Computed values

Task: estimate the r²SCAN result for orthorhombic BaAg2GeS4 (I222, orthorhombic) (no spin).
Answer: calculated least direct gap 1.15 eV

Task: estimate the HSE06 result for DyTaO4 (P2/c) (remark: 4f levels left out).
Answer: calculated least direct gap 6.11 eV and calculated band gap with spin-orbit coupling 5.63 eV